Simulation summary

Crystal  Symmetry  Theory  Remark  Formation enthalpy [eV per atom]  measured
CaB2O4  Cccm  SCAN+rVV10  -  -2.9  CaB2O4 (Pbcn): formation enthalpy -2027.1 kJ/mol (298 K)
Ge2Si7C  R3m  DFT (r2SCAN)  -  0.2  -
Au5Ta  P4/mmm  hybrid DFT (HSE06)  -  0.0  -
Al4Co5MnFe2  I4/mmm  BLYP  doubtful: it includes the strain energy of another functional's geometry  -0.3  -
CoSi2  I4/mcm  RPA@r2SCAN  -  -0.2  CoSi2 (Fm-3m): formation enthalpy -103 kJ/mol, or -0.357 eV/atom
Y3PS2  P-3m1  DFT (r2SCAN)  -  -2.2  -
Li2ReBr4Cl2  P-1  r2SCAN+rVV10  not the ground state  -1.3  -
SnSrO2  Pmmn  DFT (PBEsol)  -  -2.0  -
KMgAs  P4/nmm  DFT (PBEsol)  -  -0.7  -
YTiBr2Cl4  P1  PET-OMat-S+D3(BJ) (machine-learned potential)  -  -2.1  -
Cu3AuPd2  P4/mmm  hybrid DFT (HSE06)  -  -0.2  -
WZr3N4  Pmm2  DFT (r2SCAN)  -  -1.4  -
Mn2YO6  P-31m  BEEF-vdW  -  -2.2  -
Nb4N2SnS  P-6m2  PET-OMat-S (machine-learned potential)  -  -0.7  -
GaPd2Sc3  P4/mmm  PET-OMat-S (machine-learned potential)  -  -0.8  -
SnZnIn2N4  Pm  DFT (PBEsol)  -  0.0  -
LiGaSe2  I-42d  rev-vdW-DF2  -  -0.9  -
Sb3AlN3P  P3m1  DFT (r2SCAN)  doubtful  0.4  -
Sc2Lu2S4Br3Cl  Fmm2  optB86b-vdW  doubtful: it includes the strain energy of another functional's geometry  -2.2  -
Sc4PAsSb2  P2/m  r2SCAN+SOC  -  -1.4  -
Pb2GeSn  P3m1  hybrid DFT (HSE06)  -  0.2  -
VHfS2Se2  C2/m  vdW-DF-cx  doubtful: it includes the strain energy of another functional's geometry  -1.1  -
Ba2GeI6  R-3m  optB88-vdW  -  -1.9  -
PtIr3Ge4  P4/mmm  MS1  doubtful: it includes the strain energy of another functional's geometry  0.0  -